Crystal & Symmetry & System & Method & Remark & Result \\
\hline
tetragonal ZrO2 & - & substitutional ruthenium impurity at the zirconium site (Ru_Zr) & HSE06 hybrid DFT & - & zero-phonon transition energy for hole capture by the q = -1 defect 3.11 eV; Franck–Condon relaxation energy on hole trapping by the -1 charge state 0.97 eV; mean energy of the phonons coupled to hole capture by a centre of charge -1 65 meV; lower-bound Huang-Rhys factor for capture of a hole by the defect with charge -1 14.9; classical energy barrier for hole capture by multiphonon emission at charge -1 1.17 eV; PL peak position for radiative hole capture by the -1 charge state 2.14 eV \\
α-Al2O3 & R-3c & vacancy of Al, charge -1, spin 1, about C1 symmetry, nucleus: Al with 6 O at 1.84 to 1.99 Å, 1.87 Å from the atom with the most spin, mean of 2 alike & r²SCAN on HSE06 geometries & - & ²⁷Al CQ -1.90 MHz; ∫(ρ↑ − ρ↓) dV over the atom's Voronoi cell -0.005 electrons \\
α-GaN & - & substitutional platinum impurity at the gallium site (Pt_Ga), spin magnetic moments of 2 and 3 μB in charge states +1 and 0, respectively & HISS & such barriers missed their lab check, and real ones can be far lower & classical barrier for electron capture at charge state +1 (configuration-coordinate diagram) 1.74 eV; Marcus barrier height for electron trapping at the defect with charge +1 2.08 eV; Eb (Marcus), hole capture, q = 0 0.13 eV \\
the gas-phase silylation Ir(MeCp)(cod) + SiH4 → Ir(SiH3)(cod) + MeCpH & - & MeCpH: 1-methylcyclopentadiene, cod: 1,5-cyclooctadiene & transition-state theory with Eckart tunneling on ωB97M-V//ωB97X-D3(BJ) & not checked against measurements; in ωB97M-V at 300 °C it's limited by the products' separation, so only an upper bound & log10 of the fraction of collisions leading to reaction at 100 °C (high-pressure limit) -26.1; log10 of the fraction of collisions leading to reaction at 200 °C (high-pressure limit) -19.9; log10 of the fraction of collisions leading to reaction at 300 °C (high-pressure limit) -16.0; log10 of the fraction of collisions leading to reaction at 400 °C (high-pressure limit) -14.0 \\
polar Pca2₁ Hf0.5Zr0.5O2 containing Ga on 6.25% of cation sites together with compensating O-site vacancies on 1.56% of O sites & - & (001) film with εxx = εyy = +1% in the film plane, one Hf15Zr15Ga2O63 SQS supercell, homogeneous reversal via space group Pbcm, O atoms traversing the cation planes & DFT-LDA & the same calculation in r2SCAN+rVV10 missed its lab check; real films switch at far lower fields & intrinsic coercive field from the maximum slope of the switching path, forward 17.4 MV/cm; Ec,int from the path's maximum slope, backward direction 15.6 MV/cm \\
F–S pair (neutral atoms, isolated) & - & lowest-energy electronic solution found, vs. two non-interacting atoms & scalar-relativistic CCSD(T) & not checked against measurements & V(r = 0.35 Å) 952.3 eV; V(r = 0.4 Å) 683.5 eV; V(r = 0.45 Å) 509.8 eV; V(r = 0.5 Å) 392.9 eV; V(r = 0.6 Å) 238.1 eV; V(r = 0.7 Å) 132.5 eV \\
dissociative ionization of gas-phase SeH(NCO) by electron impact to give Se(NCO)⁺ + H + 2e⁻ & - & - & ωB97M-V//ωB97X-D3(BJ) & not checked against measurements & Eth (thermochemical, 0 K) 11.99 eV \\
interstitial hydrogen in amorphous indium gallium oxide (In:Ga = 1:2) & - & q = +1, H attached to an O that binds Ga at 1.85 Å, In at 2.34 Å and In at 2.49 Å, with the second-nearest O 1.65 Å from H & r2SCAN meta-GGA & a learned potential made the glass; this method's wavenumbers just missed their lab check & harmonic O-H stretching frequency 2830 1/cm; interatomic distance of the O–H bond 1.012 angstrom; Bader charge of H 0.65 e \\
gas-phase dissociative ionization e⁻ + Si(NEtMe)(OMe)3 → Si(OMe)3 + NEtMe⁺ (rearranged) + 2 e⁻ & - & - & B2GP-PLYP-D3(BJ)//ωB97X-D3(BJ) & not checked against measurements & Eth (thermochemical, 0 K) 9.51 eV \\
Fd-3m Ge_(1−x)Al_x with x = 1.56% (6.8×10²⁰ substitutional Al atoms per cm³) & - & periodic charge-neutral doping, pristine r2SCAN lattice constants, SOC not included, using the L-valley conduction band edge & TASK on r²SCAN geometries & not checked against measurements & E_VBM − EF 0.350 eV; conduction band edge energy measured from the Fermi level 1.127 eV \\
ZnGaInO4 & P2/m, #10 & substitutional sulfur impurity at the oxygen site (S_O), Ga and Zn ordered in rows, charge +1, spin 1/2, on the O site with 2 Ga and 2 Zn at a mean 2.03 Å, about Cs symmetry, nucleus: Zn with 4 O at 1.91 to 2.02 Å and 1 S at 2.46 Å, 2.46 Å from the atom with the most spin & r²SCAN on HSE06 geometries & this charge is never the stable one & quadrupole coupling constant of ⁶⁷Zn -6.34 MHz; ∫(ρ↑ − ρ↓) dV over the atom's Voronoi cell 0.052 electrons \\
AlAu & P21/m, #11 & gold self-interstitial (Au_i), angle between the a and c axes of 92° & RPBE + dilute-defect thermodynamics & not checked against measurements & effective defect formation energy in the stoichiometric compound at low temperature 1.70 eV \\